{"compound": "clean Ru(0001)", "system": "reaction Hf(NMe2)4 → C8H23HfN4* + H* (by C-H scission; Hf(NMe2)4 = tetrakis(dimethylamido)hafnium) at a full inhibitor layer of butyl(dimethylamino)dimethylsilane (bound by SiMe2(nBu)(NMe2) → SiC8H20N* + ½ H2; 1.9 per nm²), less one molecule per cell,, 1.57 nm² cell", "method": "optB88-vdW//r2SCAN+rVV10", "remark": "not checked against measurements; a higher saddle may lie on the way; an unconfirmed saddle; the inhibitors move aside, over an unknown barrier", "transition-state energy relative to the separated reactants [eV]": -1.62, "ΔE‡ (from the adsorbed state) [eV]": 0.37, "ΔETS = ETS(with inhibitor) − ETS(without inhibitor), best site on each surface [eV]": 1.11}
{"compound": "pristine TiN(100)", "system": "reaction Ru(tmm)(CO)3 → Ru(tmm)(CO)2* + CO* (Ru(tmm)(CO)3 = tricarbonyl(trimethylenemethane)ruthenium) at a full inhibitor layer of methanesulfonic acid (bound by MeSO3H → CH3SO3* + ½ H2; 5.6 per nm²), less one molecule per cell,, 1.78 nm² cell", "method": "optB88-vdW//r2SCAN+rVV10", "remark": "not checked against measurements; its electronic state is in doubt", "transition-state energy relative to the separated reactants [eV]": 0.86, "ΔE‡ (from the adsorbed state) [eV]": 1.83, "ΔETS = ETS(with inhibitor) − ETS(without inhibitor), best site on each surface [eV]": 1.43, "final-state energy with products adsorbed, relative to reactants at infinite separation [eV]": 0.01}
{"compound": "bare W(110)", "system": "reaction Mo(NMe2)4 → Mo(NMe2)3* + NMe2* (Mo(NMe2)4 = tetrakis(dimethylamido)molybdenum) at a full inhibitor layer of butanethiol (bound by BuSH → C4H9S* + ½ H2; 6.1 per nm²), less one molecule per cell,, 1.48 nm² cell", "method": "rev-vdW-DF2//r2SCAN+rVV10", "remark": "not checked against measurements; from a constrained structure, not a true saddle; its electronic state is in doubt; the reference layer relaxed to a lower form", "transition-state energy relative to the separated reactants [eV]": 6.79, "ΔE‡ (from the adsorbed state) [eV]": 7.29, "ΔETS = ETS(with inhibitor) − ETS(without inhibitor), best site on each surface [eV]": 11.03}
{"compound": "Co native oxide surface model: wurtzite CoO(0001), 5.7 OH/nm², all bridging", "system": "reaction O-H* + MoO2Cl2 → O-MoO2Cl* + HCl at a full inhibitor layer of butanethiol (bound by BuSH + OH* → C4H9S* + H2O; 5.7 per nm²), less one molecule per cell,, 1.40 nm² cell", "method": "r2SCAN+rVV10", "remark": "not checked against measurements; from a constrained structure, not a true saddle; its electronic state is in doubt; the top may be a constrained point on the way into the layer", "transition-state energy relative to the separated reactants [eV]": -0.38, "ΔETS = ETS(with inhibitor) − ETS(without inhibitor), best site on each surface [eV]": 1.26}
{"compound": "clean Cu(111)", "system": "reaction [C2H2N3]* + Ru(EtCp)2 → EtCp* + [C2H2N3]Ru(EtCp)* (Ru(EtCp)2 = bis(ethylcyclopentadienyl)ruthenium) at a full inhibitor layer of 1,2,4-triazole (bound by triazole → C2H2N3* + ½ H2; 5.4 per nm²), 1.48 nm² cell", "method": "rev-vdW-DF2//r2SCAN+rVV10", "remark": "not checked against measurements; from a constrained structure, not a true saddle; its electronic state is in doubt", "transition-state energy relative to the separated reactants [eV]": 3.61, "ΔE‡ (from the adsorbed state) [eV]": 4.39}
{"compound": "distorted bare cubic TaN(100) surface", "system": "reaction HfCp(NMe2)3 → Hf(C5H5)(NMe2)2* + NMe2* (HfCp(NMe2)3 = (cyclopentadienyl)tris(dimethylamido)hafnium), 1.54 nm² cell", "method": "optB88-vdW//r2SCAN+rVV10", "remark": "r2SCAN+rVV10 missed its lab check on barriers; a structure isn't fully relaxed; its electronic state is in doubt; the ideal slab's distortion is peculiar to this cell", "transition-state energy relative to the separated reactants [eV]": -2.68}
{"compound": "amorphous HfO2 with 6.7 OH per nm²", "system": "reaction O-H* + HfCpCl3 → O-HfCl3* + CpH (HfCpCl3 = trichloro(cyclopentadienyl)hafnium) at a full inhibitor layer of acetylacetone (enol) (bound by Hacac + OH* → C5H7O2* + H2O; 3.3 per nm²), 1.19 nm² cell", "method": "rev-vdW-DF2//r2SCAN+rVV10", "remark": "not checked against measurements; a surface atom is drawn up, over an unknown barrier; an unconfirmed saddle; one patch of a glass that a learned potential made", "transition-state energy relative to the separated reactants [eV]": 1.75, "ΔETS = ETS(with inhibitor) − ETS(without inhibitor), best site on each surface [eV]": 2.65}
{"compound": "amorphous Si₃N₄ with 4.3×10¹⁴ cm⁻² NH₂ and 4.3×10¹⁴ cm⁻² NH", "system": "reaction [C8H17O3P]H* + HfCp(NMe2)3 → [C8H17O3P]Hf(C5H5)(NMe2)2* + HNMe2 (HfCp(NMe2)3 = (cyclopentadienyl)tris(dimethylamido)hafnium) at a full inhibitor layer of octylphosphonic acid (bound by OctPO3H2 + NH2* → PC8H18O3* + NH3; 4.3 per nm²), less one molecule per cell,, 1.16 nm² cell", "method": "ωB97M-V//r2SCAN+rVV10", "remark": "not checked against measurements; its edge-sharing tetrahedra may be unusually reactive; one patch of a glass that a learned potential made; the reference layer relaxed to a lower form; the slab has a lower form", "transition-state energy relative to the separated reactants [eV]": 0.42, "ΔE‡ (from the adsorbed state) [eV]": 1.27, "final-state energy with products adsorbed, relative to reactants at infinite separation [eV]": -1.20, "ΔE, separated reactants → separated products [eV]": -0.17}
{"compound": "Mo native oxide, modeled as a-MoO₃ with 4.1 OH/nm²", "system": "reaction O-H* + Ru(tmm)(CO)3 → O-Ru(CO)3(tmm·H)* (Ru(tmm)(CO)3 = tricarbonyl(trimethylenemethane)ruthenium) at a full inhibitor layer of ethanol (bound by EtOH + OH* → C2H5O* + H2O; 3.4 per nm²), 1.46 nm² cell", "method": "rev-vdW-DF2//r2SCAN+rVV10", "remark": "not checked against measurements; from a constrained structure, not a true saddle; one patch of a glass that a learned potential made", "transition-state energy relative to the separated reactants [eV]": 0.22, "ΔE‡ (from the adsorbed state) [eV]": 0.79, "ΔETS = ETS(with inhibitor) − ETS(without inhibitor), best site on each surface [eV]": 0.04}
{"compound": "amorphous SiO₂ surface with an OH density of 4.1 nm⁻²", "system": "reaction O-H* + SiHCl3 → O-SiHCl2* + HCl, 1.45 nm² cell", "method": "HSE06-D3(BJ)//r2SCAN+rVV10", "remark": "r2SCAN+rVV10 missed its lab check on barriers; a lower path may exist; one patch of a glass that a learned potential made; the reference surface relaxed to a lower form; the slab has a lower form", "transition-state energy relative to the separated reactants [eV]": 0.19}
{"compound": "disordered RuO2 layer on Ru(0001), with 3.8 OH per nm² (a model of ruthenium's native oxide), carrying the product of O-H* + Ru(tmm)(CO)3 → O-Ru(CO)3(tmm·H)*", "system": "reaction Ru(CO)3(tmm·H)* + H2 → RuH(CO)3* + tmm·H2, 1.57 nm² cell", "method": "RPBE//r2SCAN+rVV10", "remark": "not checked against measurements; a higher saddle may lie on the way; its electronic state is in doubt; one patch of a glass that a learned potential made", "transition-state energy relative to the separated reactants [eV]": 1.33}
{"compound": "amorphous Al₂O₃ surface with an OH density of 7.2 nm⁻²", "system": "reaction GeCl4 → GeCl3* + Cl* (with one of the surface's OH pulled off it and onto the Ge, so that the unit has no bond to the surface), 1.11 nm² cell", "method": "optB88-vdW//r2SCAN+rVV10", "remark": "r2SCAN+rVV10 missed its lab check on barriers; a lower path may exist; one patch of a glass that a learned potential made; the saddle may be that of another motion; the slab has a lower form", "transition-state energy relative to the separated reactants [eV]": -0.04}
{"compound": "bare Co(0001)", "system": "reaction MoO2Cl2 → MoO2Cl* + Cl* at a full inhibitor layer of butylphosphonic acid (bound by BuPO3H2 → PC4H10O3* + ½ H2; 5.4 per nm²), 1.47 nm² cell", "method": "r2SCAN+rVV10", "remark": "not checked against measurements; from a constrained structure, not a true saddle; the inhibitors move aside, over an unknown barrier; the top may be a constrained point on the way into the layer", "transition-state energy relative to the separated reactants [eV]": 2.36}
{"compound": "pristine NiAl(110)", "system": "reaction Ru(dmbd)(CO)3 → Ru(dmbd)(CO)2* + CO* (Ru(dmbd)(CO)3 = tricarbonyl(2,3-dimethylbutadiene)ruthenium), 0.92 nm² cell", "method": "rev-vdW-DF2//r2SCAN+rVV10", "remark": "r2SCAN+rVV10 missed its lab check on barriers; a higher saddle may lie on the way", "transition-state energy relative to the separated reactants [eV]": -1.21}
{"compound": "amorphous WO₃ with an OH density of 4.1 nm⁻², as a model of native W oxide", "system": "reaction [C4H9O3P]H* + HfCl4 → [C4H9O3P]HfCl3* + HCl at a full inhibitor layer of butylphosphonic acid (bound by BuPO3H2 + OH* → PC4H10O3* + H2O; 1.4 per nm²), less one molecule per cell,, 1.46 nm² cell", "method": "ωB97M-V//r2SCAN+rVV10", "remark": "not checked against measurements; one patch of a glass that a learned potential made", "transition-state energy relative to the separated reactants [eV]": -0.77, "ΔE‡ (from the adsorbed state) [eV]": 0.47, "final-state energy with products adsorbed, relative to reactants at infinite separation [eV]": -1.04, "ΔE, separated reactants → separated products [eV]": -0.66}
{"compound": "clean Mo(110)", "system": "reaction MoO2Cl2 → MoO2Cl2* (between the inhibitors) at a full inhibitor layer of CF3C2H4SH (bound by CF3C2H4SH → C3H4SF3* + ½ H2; 5.9 per nm²), less one molecule per cell,, 1.54 nm² cell", "method": "optB88-vdW//r2SCAN+rVV10", "remark": "not checked against measurements; the reference layer relaxed to a lower form; the top may be a constrained point on the way into the layer", "transition-state energy relative to the separated reactants [eV]": 0.10, "ΔE‡ (from the adsorbed state) [eV]": 0.62}